First-principles data

HSE06 hybrid DFT run on a Ge dangling bond (backed by three O) near the interface of nitrided GeO2 on Ge(001), 5.1 Å into the amorphous GeO2 from interface 1 (remark: one site in one model; the defect moves or rebonds away from this site; this method missed its lab check) finished: transition level above valence band of Ge (+1/0) = 0.38 eV, transition level below conduction band of Ge (+1/0) = 0.29 eV, transition level above valence band of amorphous GeO2 (+1/0) = 3.81 eV, transition level below conduction band of amorphous GeO2 (+1/0) = 1.38 eV